DFT results

Q: What does r²SCAN+D3(BJ)-ATM give for CuS in P6_3mc, No. 186 (+2.4% biaxial strain in the (0001) plane)?
A: The N(E) within ~0.4 eV of EF is 0.790 states/eV per atom, the energy relative to the unstrained structure is 7.749 meV atom⁻¹ and the half-trace of the in-plane stress tensor (compression negative) is 2.939 GPa.